1. BiInSnO6 (space group No. 102): DFT-HSE06 computed Eg (direct) 1.32 eV, computed Eg (with SOC) 1.36 eV, computed smallest same-k valence-to-conduction gap with SOC 1.36 eV
2. Eu3Pd4P4 (space group Pmmm): DFT-r2SCAN phosphorus 3p band centre (filled states only, Fermi level at zero) -3.75 eV
3. Y2AtBr2 (space group No. 12): r2SCAN+rVV10 formation enthalpy -1.52 eV atom⁻¹
4. Ac2SiI2 (space group R-3m): r2SCAN+rVV10 V/N 41.1 Å^3/atom
5. TmCu3S3 (space group No. 148): DFT-r2SCAN energy separation between the two highest valence bands 0.00 eV
6. Ti3SCl7 (space group No. 143): r2SCAN+U+rVV10 distance to the convex hull 12 meV atom⁻¹, mass per unit volume 2.79 g cm⁻³
7. WFe3 (space group No. 71): DFT-r2SCAN minimum Fe–Fe interatomic distance 2.50 Å, NN W–Fe separation 2.54 Å
8. silicon(IV) oxide (space group No. 179): DFT-r2SCAN distance to the convex hull 20 meV atom⁻¹, cohesive energy (E_coh) 6.45 eV atom⁻¹, mass per unit volume 1.85 g cm⁻³; vs lab value: SiO2 (phase not stated): cohesive energy 445.8 kcal/mol (crystalline); SiO2 (tridymite, orthorhombic): density 2.27 g/cm³
9. La4CoBiSb (space group No. 63): r2SCAN+rVV10 modulus of the bismuth nuclear quadrupole coupling e²Qq/h 50.5 MHz, highest NQR transition frequency for Bi 8.41 MHz, principal component of the electric field gradient at the antimony site -2.82 ×10²¹ V/m², EFG asymmetry (Sb) 0.11, modulus of the antimony nuclear quadrupole coupling e²Qq/h 37.0 MHz, highest NQR transition frequency for Sb 11.1 MHz
10. Hf2Ru3Ir3 (space group Pmmm): DFT-r2SCAN width of the energy range where the principal components of Re ε differ in sign 0.00 eV, interband ε2 averaged over 800–2500 nm 51
11. Mo4O11 (space group No. 1): r2SCAN+U effective hole mass mh parallel to [110] 0.52 m₀, effective mass of holes at an angle of 17° to [1−10] 7.5 m₀, hole effective mass at 10 degrees from the direction perpendicular to the ab plane 27 m₀
12. CuPd2Te4 (space group No. 12): DFT-r2SCAN formation enthalpy -0.24 eV atom⁻¹
13. Ba2Te3 (space group No. 2): DFT-HSE06 computed Eg (direct) 1.45 eV, computed Eg (with SOC) 1.41 eV, computed smallest same-k valence-to-conduction gap with SOC 1.41 eV
14. Zr2Fe5B4 (space group No. 69): DFT-r2SCAN (remark: metallic, and in good metals electrons carry most of the heat) B/G 2.22, longitudinal speed of sound 6.59 km s⁻¹, vt 3.50 km s⁻¹, average speed of sound 3.91 km s⁻¹, θ_Debye 523 K, amorphous limit of the lattice thermal conductivity 1.5 W/m·K
15. RhPtIn (space group No. 194): DFT-r2SCAN bare conduction-electron plasma energy Ep 3.98 eV, minimum Drude plasma frequency over polarization directions 3.25 eV, lowest plasmon energy 11.85 eV, −ε1/ε2 at 633 nm 0.21, percentage of solar radiation absorbed by an opaque slab 40 %, luminous transmittance T_lum for a 10 nm thin film 26 %
16. Sc2Co3Zn (space group No. 166): DFT-r2SCAN spectral reflectance R(λ) at 450 nm 54 %, spectral reflectance R(λ) at 550 nm 54 %, spectral reflectance R(λ) at 633 nm 56 %, spectral reflectance R(λ) at 650 nm 56 %
17. RaAl2S4 (space group Cccm): r2SCAN+rVV10 principal component of the electric field gradient at the radium site 19.9 ×10²¹ V/m², EFG asymmetry (Ra) 0.11, principal component of the electric field gradient at the aluminum site -1.11 ×10²¹ V/m², EFG asymmetry (Al) 0.18, modulus of the aluminum nuclear quadrupole coupling e²Qq/h 3.94 MHz, highest NQR transition frequency for Al 1.17 MHz
18. LiUBr4 (space group No. 12): r2SCAN+rVV10 shifted to the HSE06 gap static index of refraction (electronic only) 1.90, high-frequency relative permittivity 3.60, refractive index at 589 nm 2.03, optical anisotropy Δn in the long-wavelength limit 0.077, optical birefringence at 589 nm 0.183, direct absorption edge (α = 1 μm⁻¹) 2.26 eV
19. Rb3Pm2ErS6 (space group C2/m): r2SCAN+rVV10 formation enthalpy -2.15 eV atom⁻¹
20. Rb2GdYTe4 (space group P-3m1): r2SCAN+rVV10 conduction-band effective mass parallel to the ab plane 0.57 m₀, electron effective mass along c 0.76 m₀
21. La2Pd3AgGa4 (space group No. 115): DFT-r2SCAN spectral reflectance R(λ) at 450 nm 50 %, spectral reflectance R(λ) at 550 nm 59 %, spectral reflectance R(λ) at 633 nm 65 %, spectral reflectance R(λ) at 650 nm 65 %
22. BaPb2Sb2 (space group No. 166): r2SCAN+rVV10 NN Pb–Sb separation 3.05 Å, NN Ba–Sb separation 3.47 Å
23. Y3Zn2 (space group No. 127): DFT-r2SCAN σ_abs/V for a small spherical nanoparticle in water at λ = 400–700 nm 33 μm²/μm³, σ_abs/V for a small spherical nanoparticle in water at λ = 700–1350 nm 5.9 μm²/μm³
24. SrCaNi4Sn2 (space group P-6m2): DFT-r2SCAN average net Bader charge per Sr atom 1.37 e, average net Bader charge per Ca atom 1.40 e, average net Bader charge per Ni atom -0.57 e, average net Bader charge per Sn atom -0.25 e